With harmonic transition-state theory on RPBE//rev-vdW-DF2, we obtain for the reaction AlH3Br* → AlH2Br* + H* on Al-terminated Al3Ta(110) a log10(k_f/s⁻¹) at 200 °C of 11.4, a log10(k_f/s⁻¹) at 300 °C of 11.7, a log10(k_f/s⁻¹) at 400 °C of 12.0 and a lg(k_rev/s⁻¹) at 300 °C, site-normalised, unit coverages of 12.1. With harmonic transition-state theory on r²SCAN+rVV10//rev-vdW-DF2, we obtain for dissociation of adsorbed cyclo[C(CH3)CH2CH2CH2CH] into cyclo[C(CH3)CH2CH2CHCH]* and H* on Ru(0001) (remark: the same calculation in rev-vdW-DF2 missed its lab check on barriers) a log10(k_f/s⁻¹) at 200 °C of 11.2, a log10(k_f/s⁻¹) at 300 °C of 11.6, a log10(k_f/s⁻¹) at 400 °C of 11.8, a lg(k_rev/s⁻¹) at 300 °C, site-normalised, unit coverages of 6.5 and a log10 of the reactive sticking probability at 300 °C of 0.0.